r2SCAN run on a-Co0.63Ti0.14Ta0.12Fe0.11 (remark: a learned potential made the glass; some cells are partly ordered) finished: harmonic heat capacity (100 K) = 0.202 J/(g K), harmonic heat capacity (150 K) = 0.266 J/(g K), harmonic heat capacity (200 K) = 0.297 J/(g K), harmonic heat capacity (250 K) = 0.313 J/(g K), harmonic heat capacity (300 K) = 0.323 J/(g K), harmonic heat capacity (400 K) = 0.333 J/(g K)
r2SCAN+rVV10 run on melt-quenched amorphous Se0.68As0.27Ge0.05 (remark: a learned potential made the glass) finished: harmonic heat capacity (500 K) = 0.315 J/(g K), harmonic heat capacity (600 K) = 0.317 J/(g K)
r2SCAN+rVV10 run on melt-quenched amorphous Te0.49Si0.33Se0.18 (remark: a learned potential made the glass) finished: harmonic heat capacity (500 K) = 0.280 J/(g K), harmonic heat capacity (600 K) = 0.283 J/(g K)
r2SCAN+rVV10 run on amorphous Zr50Ta28Nb22 oxide (remark: a learned potential made the glass) finished: harmonic heat capacity (500 K) = 0.469 J/(g K), harmonic heat capacity (600 K) = 0.486 J/(g K)
r2SCAN+rVV10 run on amorphous Sn74Zn26 oxide (remark: a learned potential made the glass) finished: harmonic heat capacity (100 K) = 0.169 J/(g K), harmonic heat capacity (150 K) = 0.249 J/(g K), harmonic heat capacity (200 K) = 0.312 J/(g K), harmonic heat capacity (250 K) = 0.359 J/(g K), harmonic heat capacity (300 K) = 0.393 J/(g K), harmonic heat capacity (400 K) = 0.437 J/(g K)
r2SCAN+rVV10 run on melt-quenched amorphous silicon lanthanum aluminum oxynitride (Si0.67La0.28Al0.05O1.357N0.318) (remark: a learned potential made the glass) finished: harmonic heat capacity (500 K) = 0.642 J/(g K), harmonic heat capacity (600 K) = 0.678 J/(g K)
r2SCAN run on a-Fe0.76B0.14Zr0.1 (remark: a learned potential made the glass) finished: harmonic heat capacity (100 K) = 0.230 J/(g K), harmonic heat capacity (150 K) = 0.318 J/(g K), harmonic heat capacity (200 K) = 0.367 J/(g K), harmonic heat capacity (250 K) = 0.397 J/(g K), harmonic heat capacity (300 K) = 0.416 J/(g K), harmonic heat capacity (400 K) = 0.437 J/(g K)
r2SCAN+rVV10 run on melt-quenched amorphous Se0.41Ge0.31As0.28 (remark: a learned potential made the glass) finished: harmonic heat capacity (500 K) = 0.322 J/(g K), harmonic heat capacity (600 K) = 0.324 J/(g K)